InGaTe2 [R3m] / PBE+D3(BJ) / energy of formation -0.27 eV per atom
Pb3GeSn2 [Cm] / LAK / energy of formation 0.10 eV per atom